{"compound": "bare Ru(0001)", "system": "surface Ru atom (bonded to 9 Ru, and to S of the adsorbate; level with the adsorbate-free surface's top heavy atom; one of 2 alike) beside intact adsorbed PhSH, coverage 0.99 per nm²", "method": "RPBE ΔSCF on r2SCAN+rVV10 geometries", "remark": "its lab check passed, but had no case like this; at best metastable, as a reacted form is lower", "binding energy of the Ru 3d5/2 photoemission line (zero at the Fermi level, calibrated using one measured line) [eV]": 279.77, "Ru 3d5/2 binding energy shift relative to the substrate peak [eV]": -0.23}
{"compound": "bare RuAl(110)", "system": "surface Ru atom (bonded to 6 Al and 4 Ru, and to Cl of the adsorbate; level with the adsorbate-free surface's top heavy atom; one of 4 alike) beside reacted SiMeCl3 (split into CH3Si (on Al and Ru) and 3 × Cl (on Al and Ru)), coverage 1.00 per nm²", "method": "PBEsol ΔSCF on r2SCAN+rVV10 geometries", "remark": "its lab check passed, but had no case like this; its calibration, in a metal, may not carry over; other products may be lower", "binding energy of the Ru 3d5/2 photoemission line (zero at the Fermi level, calibrated using one measured line) [eV]": 278.60}